With rev-vdW-DF2, we obtain for the reaction Ru(chd)* + O* → Ru* + cyclo[CH(O)CH2CH2CHCHCH]* on Ru(10-11) (chd: 1,3-cyclohexadiene) (remark: the saddle is only one stage's, and another may be higher; DFT didn't follow the whole path) a Ru-C separation at the saddle point for the dissociating bond of 3.96 Å, a C–O distance in the transition state, forming bond of 1.46 Å, a rigid-slab imaginary frequency at the first-order saddle point, given as a positive number of 41 cm^-1, a total net Bader charge of the adsorbed species in the TS geometry of -0.94 e and a ZPE correction to Ea,fwd of 0.02 eV.
Calculations on tetragonal (P42/nmc) ZrO2 with Ca on 9.38% of the cation sites and compensating vacancies on 4.69% of the O sites (stress-free, one quasi-random Zr29Ca3O61 cell) with r2SCAN+rVV10 yield an effective coordination number of Ca of 6.7, an average bond distance of Ca to its bonded neighbors of 2.340 Å, an effective coordination number of Zr of 6.7, an average bond distance of Zr to its bonded neighbors of 2.153 Å, an effective coordination number of O of 3.5 and an average bond distance of O to its bonded neighbors of 2.163 Å.
With HSE06 on r2SCAN geometries, we obtain for an In atom (bonded to 4 O; to 5 O without the defect; 2.62 Å from the defect) at an O vacancy (charge +2; the missing O was bonded to 3 In; nearest metals In at 2.4 Å, In at 2.6 Å, In at 2.8 Å, In at 3.8 Å and In at 3.9 Å) in amorphous In2O3 (remark: such values missed their lab check, which had only other elements; a learned potential made the glass) a ¹¹⁵In nuclear quadrupole coupling constant (C_Q) of 267 MHz.
With ωB97M-V//ωB97X-D3(BJ), we obtain for the gas-phase dissociation SnCl2(OMe)⁻ → SnCl2⁻ + OCH3 (remark: not checked against measurements) an E_diss at 0 K of 3.50 eV.
With hybrid DFT (HSE06), we obtain for O interstitial defect in amorphous InGaZnO4, cooling rate = 270 K/ps (site forming a peroxide in charge state 0, one O bonded to Ga (1.95 Å) and Zn (2.02 Å), the other to Zn (1.95 Å) and In (2.15 Å)) (remark: a learned potential made the glass; not checked against measurements, and a related check on crystals missed; a single hole may be bound too weakly; one site in one model) a trap depth Ec − Et (1-/0) of 0.62 eV, a trap depth Ec − Et (2-/1-) of 1.36 eV, an acceptor ionization energy (1-/0) of 1.91 eV and a trap level Et − Ev (2-/1-) of 1.16 eV.
With HSE06 on r2SCAN geometries, we obtain for a Ga atom (neighbours O at 1.93, 1.96, 1.98 and 2.04 Å; nearest metal Ga at 2.81 Å; 1.82 Å from the defect) with the most spin in its sphere at an O vacancy (charge +1; the missing O was bonded to 1 In, 2 Ga and 1 Zn; nearest metals Ga at 1.8 Å, In at 2.3 Å, Zn at 2.7 Å, Ga at 2.8 Å and Zn at 3.2 Å) in a-In–Ga–Zn–O with cation ratio In:Ga:Zn = 1:4:1 (remark: not checked against measurements; a learned potential made the glass; this method's Ga and In couplings were 30 to 70% too small in two measured radicals; the isotropic part lacks core polarization; this form is never the stable one in HSE06) an isotropic hyperfine parameter for ⁶⁹Ga of 1832 MHz, a principal value of A(⁶⁹Ga) with the smallest magnitude of 1771 MHz, a ⁶⁹Ga hyperfine principal value (intermediate in magnitude) of 1773 MHz and a largest-magnitude principal component of the gallium-69 hyperfine interaction of 1950 MHz.
With DFT (r2SCAN), we obtain for Pb_Al in alpha-aluminum(III) oxide (in the q = -1 charge state) (remark: such values missed their lab check, which had only other elements) an initial-state Al 2p core-level binding-energy shift relative to the perfect crystal (single atom 3.0 Å from the defect center, lower value of the 2 inequivalent sites at that distance) of -0.60 eV, an initial-state ΔEB(Al 2p) w.r.t. perfect crystal (avg. of 3 atoms at r = 3.0 Å from defect center, higher-valued of 2 site types at this r) of -0.42 eV and an initial-state Al 2p core-level binding-energy shift relative to the perfect crystal, averaged over 2 atoms 3.1 Å from the defect center of -0.40 eV.
With PBEsol with spin–orbit coupling + Landauer transport, we obtain for the Σ61 (954)[-111] symmetric tilt grain boundary in fcc Ir (remark: the same calculation in r2SCAN missed its lab check) a specific resistance of 0.615 fΩ m², an average electron reflection coefficient of 53.9 % and an area-normalised Landauer conductance, G/A of 0.8771 ×10¹⁵ S/m².
Calculations on the reactant complex of the gas-phase abstraction Zn(C2H5)2 + OH → Zn(CH3CH)(C2H5) + H2O (doublet) with PW6B95-D3(BJ)//ωB97X-D3(BJ) (remark: not checked against measurements) yield an enthalpy relative to the separated reactants at 298 K of -172.0 kJ/mol.
With harmonic free energies on optB88-vdW//rev-vdW-DF2, we obtain for Cl overlayer of adatoms on Si-terminated Mo5Si3(110) (A = 1.01 nm²) (remark: not checked against measurements; rough, and ignores reactions) an equilibrium θ under Cl2 (10 Pa, 200 °C) of 9.0 per nm², an equilibrium θ under Cl2 (10 Pa, 300 °C) of 9.0 per nm² and an equilibrium θ under Cl2 (10 Pa, 400 °C) of 9.0 per nm².
With DFT (PBEsol), we obtain for HfO2:La,Mo (12.5 and 6.25 cat%, respectively) in the monoclinic P21/c phase (σ = 0, single SQS configuration, Hf26La4Mo2O64) (remark: not checked against measurements; the monoclinic phase is strongly distorted) a pseudocubic short-axis length of 5.152 Å, a middle pseudocubic lattice parameter of 5.188 Å and a longest pseudocubic lattice constant of 5.446 Å.
Calculations on 1H-CaAlSi in P-6m2 (r2SCAN structure) with hybrid DFT (HSE06) yield a product of bulk resistivity and electron mean free path for current along a, with constant mean free path of 16.9 ×10⁻¹⁶ Ω m², a resistivity–mean free path product for transport along c, constant-λ approximation of 25.9 ×10⁻¹⁶ Ω m² and a resistivity scaling figure of merit ρλ (constant-λ approximation, from orientation-averaged σ) of 19.1 ×10⁻¹⁶ Ω m².